{"formula": "yttrium replacing aluminum paired with oxygen replacing nitrogen at the 180-degree domain wall on (11-20) in wurtzite AlN", "case": "armchair IDB, q = +1, defect sites (0.333, 0.667, 0) and (-0.333, 0.333, 0) in the nonpolar reference cell, 1 complex per 107 Å² of boundary, IDB constrained to migrate as a flat plane", "xc": "r²SCAN+rVV10", "remark": "not checked against measurements; uncorrected for its images' field, which can attract the wall", "highest overall climb for the wall to pass the defect (easier direction) [eV]": 2.157, "highest overall climb for the wall to pass the defect (harder direction) [eV]": 2.202}
{"formula": "SiH(GeH3)2-H + HO2⁻ reaction (Si-H oxidation in water, cluster model of SiGe)", "case": "with 3 extra water molecules treated explicitly, 1 mol L⁻¹ etchant, oxidation via a multistep mechanism", "xc": "ωB97M-V/C-PCM//B3LYP-D4", "remark": "this method missed its lab check; the change with temperature is unreliable", "log10 of the Eyring rate per bond in s⁻¹ (80 °C, 1 mol/L of etchant)": -0.2}
{"formula": "freestanding (011)-oriented ZrO2 thin film 8 cation layers thick, cut from the ferroelectric orthorhombic Pca2_1 phase", "case": "polar c axis, 1 O replaced by 2 Cl apiece on each surface per 38 Å² cell, faces labeled by the as-cut polarization", "xc": "r²SCAN+rVV10", "remark": "not checked against measurements; the film left that phase as it relaxed, and what it became depends on the search", "spacing between cation layers 7 and 8 (counted from the polarization's positive face) [Å]": 1.526}
{"formula": "RuSi", "sg": "Pm-3m, cubic", "case": "diffusion of interstitial sulfur", "xc": "r²SCAN + harmonic transition-state theory", "remark": "not checked against measurements; the small cell strains the interstitial, raising its energy; the small cell strains the saddle, raising its energy; most of the impurity would be trapped at vacancies, so a measured diffusivity would be lower", "log10 of the diffusivity in m²/s (100 °C)": -21.6, "log10 of the diffusivity in m²/s (400 °C)": -15.1, "log10 of the diffusivity in m²/s (800 °C)": -12.1, "activation energy of diffusion (Arrhenius slope at 400 °C) [eV]": 1.08, "log10 of the diffusion prefactor D0 in m²/s (400 °C)": -7.0}
{"formula": "a-SiO2 (4.1 OH/nm²)", "case": "reaction O-H* + Ru(EtCp)2 → O-Ru(EtCp)* + EtCpH (Ru(EtCp)2 = bis(ethylcyclopentadienyl)ruthenium) at a full inhibitor layer of 2,2,6,6-tetramethyl-3,5-heptanedione (enol) (bound by Hthd + OH* → C11H19O2* + H2O; 1.4 per nm²), less one molecule per cell,, A = 1.45 nm², P = 10 Pa", "xc": "transition-state theory on HSE06-D3(BJ)//r²SCAN+rVV10", "remark": "not checked against measurements; one patch of a glass that a learned potential made; the product can fall back, so it assumes a further step that takes 1 s; the slab has a lower form; with estimated vibrations", "log10 of the net rate per site in s⁻¹, ignoring competing reactions (150 °C)": -12.9, "log10 of the net rate per site in s⁻¹, ignoring competing reactions (250 °C)": -13.2, "log10 of the net rate per site in s⁻¹, ignoring competing reactions (350 °C)": -12.9}
{"formula": "the gas-phase dissociation TeMe(vinyl) → TeMe + C2H3", "xc": "B2GP-PLYP-D3(BJ)//ωB97X-D3(BJ)", "remark": "not checked against measurements", "bond dissociation energy at 0 K [eV]": 2.63}
{"formula": "the gas-phase reaction Os(CO)3 → Os(CO)2 + CO", "xc": "a collision-limit estimate on r²SCAN-D4//PBE0-D3(BJ)", "remark": "not checked against measurements; spin-orbit coupling is treated only roughly; a ground state's spin is unsure", "log10 of an upper bound on the high-pressure rate constant in s⁻¹ (200 °C)": -11.4, "log10 of an upper bound on the high-pressure rate constant in s⁻¹ (300 °C)": -6.5, "log10 of an upper bound on the high-pressure rate constant in s⁻¹ (400 °C)": -3.1}
{"formula": "NiAl", "sg": "Pm-3m, cubic", "case": "glide by [001] on the (110) slip plane, ε_∥ = −2% (biaxial, in-plane, tension positive)", "xc": "RPBE on r²SCAN geometries", "remark": "not checked against measurements", "unstable stacking fault energy (relaxed only along the normal) [mJ/m²]": 1132}
{"formula": "bare TiN(100)", "case": "F atom (bonded to Ti of the surface; one of 3 alike) of reacted ClF3 (split into Cl (on Ti) and 3 × F (on Ti)), coverage 0.86 per nm²", "xc": "r²SCAN ΔSCF on r²SCAN+rVV10 geometries", "remark": "not checked against measurements; other products may be lower", "core-level F 1s binding-energy shift (relative to F bonded to Cl in gaseous ClF3, the mean over its unlike such atoms, after adding the adsorbate-free surface's work function) [eV]": -6.53, "initial-state part of the F 1s shift (relative to F bonded to Cl in gaseous ClF3, the mean over its unlike such atoms, after adding the adsorbate-free surface's work function) [eV]": -3.87, "final-state (screening) part of the F 1s shift (relative to F bonded to Cl in gaseous ClF3, the mean over its unlike such atoms, after adding the adsorbate-free surface's work function) [eV]": -2.66}
{"formula": "+2 charge state of the peroxide created when holes self-trap in amorphous 3:2:1 In-Ga-Zn oxide", "case": "within a few Å of a VBM O site, initial bond lengths: O–Ga 1.80 Å, O–Zn 2.03 Å, O–In 2.11 Å", "xc": "DFT (r2SCAN)", "remark": "a learned potential made the glass; not checked against measurements, and a related check on crystals missed; one site in one model; the holes would rather be in the valence band", "transition level below conduction band (+2/0) [eV]": 1.49, "transition level above valence band (+2/0) [eV]": -0.39}
{"formula": "lone Na atom on a substrate-free pristine 1H-MoTe2 single layer", "case": "adatom at its binding site", "xc": "r²SCAN+rVV10", "Bader charge of Na [e]": 0.88, "shortest Na-Te distance [Å]": 3.07}
{"formula": "amorphous In-Ga-Zn oxide (In:Ga:Zn = 5:1:6)", "case": "O atom (bonded to 1 In and 2 Zn; 3.63 Å from the defect) at an O vacancy holding one H (charge -1; as H on metal; the missing O was bonded to 4 In; nearest metals In at 1.7 Å, In at 2.2 Å, In at 2.3 Å, In at 2.6 Å and In at 3.7 Å)", "xc": "HSE06 on r²SCAN geometries", "remark": "such values missed their lab check; a learned potential made the glass; it may ionize in a larger cell; metals trap two of the electrons, and in HSE06 such forms are almost never as stable as charge +1", "quadrupole coupling C_Q of ¹⁷O [MHz]": 3.06}
{"formula": "attack of H3PO4(aq) that breaks the Si–N bond of Si(NH2)2F-NHSiH3 (a cluster representing silicon nitride)", "case": "associative pathway, 6 additional explicit waters, etchant concentration 1 mol/L", "xc": "PBE0-D3(BJ)/SMD//B3LYP-D4", "remark": "this method missed its lab check; probably overstates the barrier, as another protonated group would leave first; ωB97M-V's Si-N barriers are far below those from measured etch rates", "Gibbs energy barrier at 25 °C (largest rise from the reactants or any minimum reached first) [kJ/mol]": 35.0, "log10 of the Eyring rate per bond in s⁻¹ (25 °C, 1 mol/L of etchant)": 6.7}
{"formula": "gaseous Ti(OiPr)4⁻", "case": "doublet, anion of: tetraisopropoxotitanium (TTIP)", "xc": "ωB97X-D3(BJ)", "Hirshfeld charge on the Ti atom [e]": 0.49, "least positive Hirshfeld charge on one isopropoxo ligand [e]": -0.40, "most positive Hirshfeld charge on one isopropoxo ligand [e]": -0.36, "Hirshfeld spin population on the Ti atom": 0.89, "lowest Hirshfeld spin population on one isopropoxo ligand": 0.02, "highest Hirshfeld spin population on one isopropoxo ligand": 0.04}
{"formula": "the reaction hfac* + NH3* → Hhfac* + NH2* on Ir(211)", "case": "Hhfac: hexafluoroacetylacetone (enol), hfac: hexafluoroacetylacetonate", "xc": "rev-vdW-DF2", "remark": "not checked against measurements", "reaction energy (each species adsorbed separately) [eV]": -0.20}
{"formula": "gaseous OsOF3", "case": "name: trifluorooxoosmium", "xc": "binary-encounter-Bethe (BEB) theory on Hartree-Fock orbitals with an ωB97M-V threshold", "remark": "not checked against measurements; Hartree-Fock's electronic state may differ from DFT's", "total electron-impact ionization cross section at 12 eV [Å²]": 0.0152, "total electron-impact ionization cross section at 15 eV [Å²]": 0.146, "total electron-impact ionization cross section at 20 eV [Å²]": 0.864, "total electron-impact ionization cross section at 30 eV [Å²]": 3.24, "total electron-impact ionization cross section at 50 eV [Å²]": 5.90, "total electron-impact ionization cross section at 70 eV [Å²]": 7.06}
{"formula": "low-density amorphous InGaZnO4 (5.53 g/cm³)", "case": "Zn atom (bonded to 4 O; 3.68 Å from the defect) at an O vacancy holding two H (charge +2; as one H on metal and a hydroxyl; the missing O was bonded to 2 In and 2 Zn; nearest metals In at 1.9 Å, In at 2.1 Å, Zn at 2.4 Å, Zn at 3.1 Å and Ga at 3.6 Å)", "xc": "HSE06 on r²SCAN geometries", "remark": "such values missed their lab check; a learned potential made the glass", "quadrupole coupling C_Q of ⁶⁷Zn [MHz]": 40.9}
{"formula": "(0001) face of ruthenium with 25% of its hcp hollows filled by oxygen in a 2×2 superstructure", "case": "surface Ru atom (bonded to 9 Ru, and to C of the adsorbate; 1.2 Å below the adsorbate-free surface's top heavy atom) beside intact adsorbed hexafluorobutadiene, adsorbed at a surface density of 0.99 × 10¹⁴ per cm²", "xc": "r²SCAN ΔSCF on r²SCAN+rVV10 geometries", "remark": "its lab check passed, but had no case like this; at best metastable, as a reacted form is lower; a bond of the surface opens", "core-level Ru 3d5/2 binding energy (from the Fermi level, calibrated to one measured line) [eV]": 279.59, "core-level Ru 3d5/2 binding-energy shift (relative to the substrate's own line) [eV]": -0.40, "initial-state part of the Ru 3d5/2 shift (relative to the substrate's own line) [eV]": -0.43, "final-state (screening) part of the Ru 3d5/2 shift (relative to the substrate's own line) [eV]": 0.03}
{"formula": "wurtzite AlN with Cr replacing Al at the 180° domain wall on (11-20)", "case": "a-plane (armchair) inversion domain boundary, q = 0, one defect in every 107 Å² of boundary, no bowing during motion", "xc": "LDA on r²SCAN+rVV10 geometries", "remark": "not checked against measurements; one structure has almost no gap", "barrier for the wall to step through the defect (easier direction) [eV]": 1.784, "barrier for the wall to step through the defect (harder direction) [eV]": 1.785, "highest overall climb for the wall to pass the defect (easier direction) [eV]": 2.197, "highest overall climb for the wall to pass the defect (harder direction) [eV]": 2.209}
{"formula": "gas-phase dissociative ionization e⁻ + Si(nPr)Cl → SiCl⁺ + nPr + 2 e⁻", "xc": "ωB97M-V//ωB97X-D3(BJ)", "remark": "not checked against measurements", "thermochemical threshold energy at 0 K [eV]": 10.15}
{"formula": "amorphous Si2N2O network", "case": "reaction Si-O + HBr → Si-Br + H-O of one molecule with one Si-O bond, lowest value found among bonds of this type", "xc": "PBE0-D3(BJ) on r²SCAN+rVV10 geometries", "remark": "the same calculation in r2SCAN+rVV10 missed its lab check on reaction energies; a learned potential made the glass; the attacked bond doesn't fully break", "reaction energy (from the free gas and the empty glass, negative if favourable) [eV]": -0.35}
{"formula": "α-GaN", "case": "point defect Li(Ga), charge 0, Cs but nearly C3v symmetry, local vibrational mode: the 2nd highest of 5, mainly a stretch of N-Li, in a phonon gap", "xc": "DFT (r2SCAN)", "remark": "its lab check passed, but had no case like this", "isotope shift of the harmonic wavenumber (⁶Li in place of ⁷Li at the defect's Li) [cm-1]": 7.8, "isotope shift of the harmonic wavenumber (¹⁵N in place of ¹⁴N at an N 2.10 Å from the defect's Li) [cm-1]": -7.5}
{"formula": "AlMe2Cl adsorbed on bare α-Al2O3(1-102)", "case": "molecularly adsorbed at 0.82 per nm²", "xc": "r²SCAN+rVV10", "remark": "not checked against measurements", "adsorption energy (against half a free [AlMe2Cl]2 molecule) [eV]": -2.36}
{"formula": "zinc-blende Ge0.5Si0.5", "sg": "F-43m, cubic", "case": "point defect Ar(i)", "xc": "hybrid DFT (HSE06)", "remark": "a lower state may be missing; this method missed its lab check", "only stable charge [e]": 0.00}
{"formula": "SiO2 on Si0.75Ge0.25(110) strained to Si", "case": "Si dangling bond (backed by three Si, a centre of the Pb family) near the interface, 0.9 Å into the Si0.75Ge0.25 from interface 1, total charge +1, reaction: Si-H + H in a bond of the channel → bare Si + H2", "xc": "r²SCAN + transition-state theory with a kT/h prefactor", "remark": "one path at one site in one model; the same calculation in HSE06 missed its lab check", "log10 of the zero-point-corrected forward rate per second (at 125 °C)": 2.1, "log10 of the zero-point-corrected forward rate per second (at 400 °C)": 6.7, "log10 of the zero-point-corrected reverse rate per second (at 125 °C)": 5.5, "log10 of the zero-point-corrected reverse rate per second (at 400 °C)": 8.8}
{"formula": "Σ13 [-111] STGB with a (431) boundary plane in FCC Rh", "xc": "DFT-PBEsol", "remark": "the same calculation in r2SCAN missed its lab check", "grain boundary energy [J/m²]": 1.766}
{"formula": "the aqueous cleavage of the Si-O bond of Si(OSiH3)(OH)2-OSiH3 (a cluster model of SiO2) by HF", "case": "6 further explicit waters, etchant at 1 mol/L, associative path", "xc": "LC-ωPBE-D3(BJ)/SMD//B3LYP-D4", "remark": "this method missed its lab check; the change with temperature is unreliable", "log10 of the Eyring rate per bond in s⁻¹ (80 °C, 1 mol/L of etchant)": 1.3}
{"formula": "LaF3(0001)", "case": "reaction LaI* + 2 F* → La vacancy + LaF2I(g) at a top La atom (originally bonded to 9 F), 1.33 nm² cell", "xc": "rev-vdW-DF2//r²SCAN+rVV10", "remark": "not checked against measurements", "desorption energy of the etch product [eV]": 5.46}
{"formula": "the reactant complex of the gas-phase oxidative addition Rh(CH2CHCH2)(CO) + SiH2Cl2 → RhH(CH2CHCH2)(SiHCl2)(CO)", "case": "singlet", "xc": "PBE0-D3(BJ)//ωB97X-D3(BJ)", "remark": "not checked against measurements", "enthalpy at 298 K relative to the separated reactants [kJ/mol]": -107.7}
{"formula": "wurtzite BeO", "sg": "P63mc", "case": "interstitial Li, charge +1, no free-carrier scattering, 1e20 defects/cm³, averaged over directions", "xc": "HSE06 (partly with r²SCAN force constants) + T-matrix and Boltzmann transport", "remark": "the same calculation in r2SCAN missed its lab check on dopants that give free carriers; the defect's scattering is probably a little low", "lattice thermal conductivity at 300 K (with only the defect's force-constant change, as if it had no mass) [W/(m K)]": 270}
{"formula": "c-In2O3", "case": "Si(In)-O(i), charge +2, spin 1/2, on the In site with 6 O at a mean 2.19 Å, about C1 symmetry, nucleus: Si with 6 O at 1.73 to 1.92 Å, part of the defect, 1.87 Å from the atom with the most spin", "xc": "hybrid DFT (HSE06)", "net spin on the atom (in its Voronoi cell) [electrons]": -0.007, "net s spin on the atom (in its PAW sphere) [electrons]": -0.002, "net p spin on the atom (in its PAW sphere) [electrons]": -0.004, "net d spin on the atom (in its PAW sphere) [electrons]": -0.003}
{"formula": "the gas-phase dissociative electron attachment e⁻ + CF3CH2OH → CF2CH2OH⁻ + F", "case": "parent molecule: 2,2,2-trifluoroethanol", "xc": "B2GP-PLYP-D3(BJ)//ωB97X-D3(BJ)", "remark": "not checked against measurements", "thermochemical threshold energy at 0 K [eV]": 4.22}